Computed values

Formula; Symmetry; Case; Functional; Remark; Result
AlH₃F* → AlH₃* + F* on Al/Ir-terminated IrAl(110); -; -; rev-vdW-DF2; this method missed its lab check; ETS − EIS, with the adsorbed reactant as initial state 1.29 eV
dissociative electron attachment to gas-phase V(OH)₂ forming OH⁻ and V(OH); -; -; r2SCAN-D4//ωB97X-D3(BJ); not checked against measurements; thermodynamic energy threshold E_thr at 0 K 3.44 eV
the reaction CoF* → Co* + F* on Co(0001); -; -; harmonic transition-state theory on RPBE//rev-vdW-DF2; -; "200 °C forward rate constant, log10(k/s⁻¹) 2.6; 300 °C forward rate constant, log10(k/s⁻¹) 4.3; 400 °C forward rate constant, log10(k/s⁻¹) 5.5; log10 of the reverse rate coefficient in s⁻¹ per surface site at 300 °C, for unit coverages of the reacting species 10.1"
O interstitial at the Σ3 [11̄0](111) symmetrical tilt boundary of bcc Mo; -; one oxygen atom for every 0.17 nm² of grain boundary, elongated normal to it at 0 K with transverse dimensions constrained, 30-site bicrystal of least width 4.5 Å, boundaries separated by 14 Å, strain based on the clean bicrystal's length, positive values tensile; GGA-PBEsol; not fully relaxed; "tensile stress at 12.75% strain 16.6 GPa; tensile stress at 13.5% strain 16.4 GPa; tensile stress at 15% strain 13.7 GPa"
gas-phase dissociation SiMe3(SMe) → SiMe3 + SMe; -; -; CCSD(T)//ωB97X-D3(BJ); not checked against measurements; D_0 3.87 eV
Li-Ag compound LiAg; No. 141; cell and coordinates from the r²SCAN meta-GGA; HSE06 + Boltzmann transport with a constant relaxation time; "the same calculation in r2SCAN missed its lab check on Hall coefficients for a constant mean free path; the lattice has imaginary phonons at 295 K in one or more functionals; the mean Hall coefficient's sign depends on the scattering that is assumed"; "normal Hall coefficient at 295 K (low field along a, negative for n-type conduction) 0.016 ×10⁻¹⁰ m³/C; weak-field ordinary Hall constant at 295 K for a c-axis field (positive if hole-like) 0.021 ×10⁻¹⁰ m³/C; ordinary Hall effect (OHE) coefficient averaged over orientations at 295 K (weak field, negative for electrons) 0.017 ×10⁻¹⁰ m³/C"
amorphous multicomponent oxide with In, Ga and Zn cations in a mole ratio of 1:3:6; -; "O atom (neighbours Ga at 1.86 Å (which has 3 O), Zn at 2.01 Å (5 O), Zn at 2.05 Å (4 O), Zn at 2.20 Å (4 O); 1.71 Å from the defect) at an O vacancy holding one H (charge 0; as H on metal; the missing O was bonded to 1 Ga and 3 Zn; nearest metals Zn at 1.5 Å, Ga at 2.1 Å, Zn at 2.6 Å, Zn at 3.1 Å and Ga at 3.2 Å)"; r²SCAN; "not checked against measurements; a learned potential made the glass; this form is never the stable one in HSE06"; "¹⁷O isotropic hfcc -32.1 MHz; principal value of A(¹⁷O) with the smallest magnitude -15.3 MHz; principal ¹⁷O hyperfine coupling constant of intermediate magnitude -15.6 MHz; ¹⁷O hyperfine coupling Azz (largest-magnitude principal value) -65.4 MHz"
isolated F⁰–Kr⁰ atom pair; -; lowest-lying state found, central collision (b = 0), energy in the centre-of-mass frame; scalar-relativistic CCSD(T); not checked against measurements; "closest-approach distance at 1000 eV 0.4354 Å; closest-approach distance at 3000 eV 0.2841 Å"
SiH3 adsorbed on Ru(10-11); -; -; RPBE//rev-vdW-DF2; "the same calculation in rev-vdW-DF2 missed its lab check; some starts fell apart, so it may be short-lived"; formation energy (reference species: SiH₄(g), H₂(g)) -1.98 eV
amorphous Si2N2O; -; reaction Si-N + NH3 → Si-NH2 + H-N of one molecule with one Si-N bond, at one 1.72 Å bond picked as typical, with the attacked Si bonded to 4 N, and the leaving N to 3 Si at angles of 118° and 128° to the bond; PBE0-D3(BJ) on r2SCAN+rVV10 geometries; "the same calculation in r2SCAN+rVV10 missed its lab check on reaction energies; a learned potential made the glass; other bonds change too; the attacked bond doesn't fully break"; product-state energy with the free molecule plus empty glass as the zero of energy (negative = more stable) 1.16 eV
gas-phase reaction Al(CH3CH(CH2)CH3)2(iPr-amd) → Al(CH3CH(CH2)CH3)(iPr-amd)(CH3) + CH3CHCH2; -; iPr-amd: N,N'-diisopropylacetamidinate; ωB97M-V//PBE0-D3(BJ); not checked against measurements; ΔHr(T = 298 K) 81.7 kJ mol⁻¹
single O₂ molecule on a pristine freestanding hexagonal SiO₂ bilayer; -; -; transition-state theory on RPBE-D3(0) on r2SCAN+rVV10 geometries; "not checked against measurements; rough, by a factor of ten or more; no tunnelling"; "log10 of the permeation rate per pore in s⁻¹ from the gas at 1 bar and 25 °C -6.4; log10 of the permeation rate per pore in s⁻¹ from the gas at 1 bar and 400 °C 0.0"
the gas-phase dissociative electron attachment e⁻ + InO(OH) → In(OH)⁻ + O; -; -; ωB97M-V//ωB97X-D3(BJ); not checked against measurements; thermodynamic energy threshold E_thr at 0 K 2.20 eV
the gas-phase dissociative electron attachment e⁻ + CrOCl → CrCl + O⁻; -; -; ωB97M-V//ωB97X-D3(BJ); "not checked against measurements; unsure, as CCSD(T) disagrees"; thermodynamic energy threshold E_thr at 0 K 3.17 eV
amorphous Si3N4 with 4.3 NH2 and 4.3 NH per nm²; -; reaction N-H* + benzaldehyde → N-(benzaldehyde·H)*, 1.16 nm² cell, gas at 10 Pa; transition-state theory on optB88-vdW//r2SCAN+rVV10; "r2SCAN+rVV10 missed its lab check on sticking probabilities; its edge-sharing tetrahedra may be unusually reactive; one patch of a glass that a learned potential made; the product can fall back, so it assumes a further step that takes 1 s; the slab has a lower form"; "log10 of the net rate per site in s⁻¹ at 150 °C, ignoring competing reactions -6.1; log10 of the net rate per site in s⁻¹ at 250 °C, ignoring competing reactions -6.9; log10 of the net rate per site in s⁻¹ at 350 °C, ignoring competing reactions -8.2; log10 of the net rate per site in s⁻¹ at 450 °C, ignoring competing reactions -9.2"
3C-carborundum; No. 216; molybdenum interstitial; HSE; "a lower state may be missing; this method missed its lab check on levels"; emission linewidth at 300 K for electron capture by the +2 charge state 0.54 eV
amorphous ternary oxide containing indium and zinc in a mole ratio of 2 to 1; -; "Zn atom (bonded to 5 O; 3.44 Å from the defect) at an O vacancy holding one H (charge -1; as H on metal; the missing O was bonded to 3 In and 1 Zn; nearest metals Zn at 1.8 Å, In at 1.8 Å, In at 2.2 Å, Zn at 2.9 Å and In at 3.2 Å)"; r²SCAN; "such values missed their lab check; a learned potential made the glass; it may ionize in a larger cell; metals trap two of the electrons, and in HSE06 such forms are almost never as stable as charge +1"; "zinc-67 quadrupolar coupling C_Q 14.3 MHz; asymmetry parameter η of the electric field gradient tensor 0.88"
YAuIn; P-62m; r2SCAN structure; r2SCAN with spin–orbit coupling; -; "G/A (ballistic) across (0001) 0.495 ×10¹⁵ S/m²; G/A (ballistic) across (101̄0) 0.133 ×10¹⁵ S/m²; G/A (ballistic) across (112̄0) 0.129 ×10¹⁵ S/m²; G/A (ballistic) across (101̄1) 0.439 ×10¹⁵ S/m²"
a free-standing (210) film of 26 cation layers cut from rock salt (Fm-3m) MgO; -; bare; r2SCAN+rVV10; this method missed its lab check; "interlayer relaxation between cation layers 7 and 8 relative to the bulk (numbered from the surface, averaged over both faces) 0.1 %; interlayer relaxation between cation layers 8 and 9 relative to the bulk (numbered from the surface, averaged over both faces) -0.2 %; interlayer relaxation between cation layers 9 and 10 relative to the bulk (numbered from the surface, averaged over both faces) 0.2 %; interlayer relaxation between cation layers 10 and 11 relative to the bulk (numbered from the surface, averaged over both faces) 0.0 %; interlayer relaxation between cation layers 11 and 12 relative to the bulk (numbered from the surface, averaged over both faces) 0.0 %; interlayer relaxation between cation layers 12 and 13 relative to the bulk (numbered from the surface, averaged over both faces) 0.0 %"
the gas-phase reaction SiF3(OMe) → SiF3 + OMe; -; -; CCSD(T)//PBE0-D3(BJ); not checked against measurements; reaction enthalpy for bond cleavage at 298 K 531.4 kJ mol⁻¹
Rh (elemental rhodium); -; hafnium at a substitutional site; GGA-PBEsol; this method missed its lab check; triply degenerate eigenvalue of the elastic dipole tensor (> 0 for dilatation of the crystal) 10.2 eV
aqueous conversion of [Ti(NO2)(OH)3(H2O)] (distorted octahedral, singlet, ligand bound by 2 O) to [TiO(NO2)(OH)(H2O)3] (octahedral, singlet, ligand bound by 1 O); -; "balanced by liquid water; ligand, in any protonation state: nitrite"; r2SCAN-D4/SMD//B3LYP-D4 with no outer waters; not checked against measurements; standard Gibbs free energy change at 25 °C 28.1 kJ mol⁻¹
electron-induced dipolar dissociation of gaseous MoBr₃ into Br⁻ and MoBr₂⁺; -; -; PBE0-D3(BJ)//ωB97X-D3(BJ); not checked against measurements; thermodynamic energy threshold E_thr at 0 K 8.49 eV
interstitial H in non-crystalline In-Zn oxide of metal ratio In:Zn = 1:3; -; charge state -1, H forms a hydroxyl on an O with two Zn neighbours (2.00, 2.02 Å) and one In (2.16 Å), nearest other O 1.5 Å from H; r²SCAN; "a learned potential made the glass; this method's wavenumbers just missed their lab check"; "harmonic ν(O-H) 2779 cm-1; O–H bond length 1.010 Å; Bader charge of H 0.63 e"
rutile titanium(IV) oxide; No. 136; copper on the titanium site, charge -1, spin 1, about D2h symmetry, nucleus: Ti with 6 O at 1.92 to 2.00 Å, 3.54 Å from the atom with the most spin, mean of 4 alike; r2SCAN on HSE06 geometries; -; atomic spin population (Voronoi partitioning) 0.008 electrons
gamma-MoNi₃; -; upper face (001), I parallel to the (001) plane and ⊥ [100], single grain, diffuse surfaces (p = 0), lattice parameters with a less than b; r2SCAN + a Boltzmann size-effect model; "not checked against measurements; its bulk resistivity comes from a calculation that missed its lab check"; "film resistivity ρ at t = 5 nm, T = 295 K 12.9 micro-ohm cm; film resistivity ρ at t = 10 nm, T = 295 K 11.4 micro-ohm cm; film resistivity ρ at t = 20 nm, T = 295 K 10.7 micro-ohm cm"
dissociative electron ionisation of an isolated ScF₃ molecule into ScF₂⁺, atomic fluorine and 2 outgoing electrons; -; -; CCSD(T)//ωB97X-D3(BJ); not checked against measurements; thermodynamic energy threshold E_thr at 0 K 13.95 eV
single Mo adatom on the W(110) surface whose outermost layer is one-quarter Pt; -; -; r2SCAN+rVV10; "not checked against measurements; the added element's arrangement is assumed"; "ΔE_hop, easy direction 1.172 eV; exchange diffusion barrier with a surface atom 1.168 eV"
Ag(110)/wz-AlN(0001)/Ag(110) heterostructure under short-circuit conditions; -; 8 cation planes in the film, lattice mismatch taken up by straining the fcc silver, sharp-interface monodomain model; r2SCAN+rVV10; "this method missed its lab check; the electrode is strained by up to 7.0%; an electrode reconstructed; includes any change in the interface's bonding"; "change in the interfacial barrier EC − EF on ferroelectric switching (P away from minus toward the electrode) 1.41 eV; electron barrier change ΔΦn upon switching, scaled to the thick-film limit (polarization away from the electrode minus toward it) 1.50 eV; effective screening length λ_eff 0.049 Å"
[Ga(NH₂OH)(H₂O)₅]³⁺ in aqueous solution; -; "octahedral, singlet, ligand bound by 1 O on N, protonated at amine N; ligand, in any protonation state: hydroxylamine"; ωB97M-V/SMD//B3LYP-D4 with 12 explicit outer waters; -; summed IAO partial charge of the outer waters 0.85 e
Al_Hf–V_O pair at the 180° (010) DW in polar o-phase Hf₀.₅Zr₀.₅O₂ (Pca2_1); -; wall propagation by O passage through the cation plane, tetragonal mode flipped with zero polar-layer shift (local Pbca stacking), (001)-layered cations, total defect charge +1, sites (0, 0, 0) and (0.25, -0.25, -0.25) of the nonpolar prototype cell, 3-fold O site, areal pair density 1/(53 Å²); r2SCAN on r2SCAN+rVV10 geometries; "not checked against measurements; a well on the path isn't counted; uncorrected for its images' field, which can attract the wall"; "ΔE_barrier for the DW to pass the defect, overall, easier direction 0.982 eV; overall energy barrier for the domain wall to pass the defect, harder direction 1.662 eV"
isolated Sc⁰–Re⁰ atom pair; -; most stable electronic state found, E = 0 for the dissociated atoms; scalar-relativistic r2SCAN; "not checked against measurements; lacks spin-orbit coupling, which matters here"; "interaction energy at a separation of 1.6 Å 2.760 eV; interaction energy at a separation of 1.8 Å -1.149 eV; interaction energy at a separation of 2 Å -2.507 eV"